compound	space group	functional	result
Ca2Ta2O7	P21	DFT (r2SCAN)	formation energy -3.33 eV/atom
NbTi2As	P42/mmc	PBEsol with the coupling to phonons	Sommerfeld coefficient 26.93 mJ/(mol K²)